First-principles data

compound; space group; system; method; remark; WF [eV]
Sc4Pt2CuZn; -; film with its surfaces parallel to the (11-20) planes, thickness ≈ 9 Å, indexed as {110} in the underlying cubic cell; MVS; -; 3.74
Zr6In2N; Fm-3m; (111) facet, 20.6 Å thick layer; PBEsol; -; 4.17
Cu2Al; P-3m1; (10-10) surface, 7.1 Å film; HSE06; doubtful: the cells may differ in a second way, such as a distortion that only some of them made, so their differences needn't come from the stated change; 4.40
Zr8Au; I4/mmm; (100) facet, 19.1 Å thick layer; LDA; -; 2.93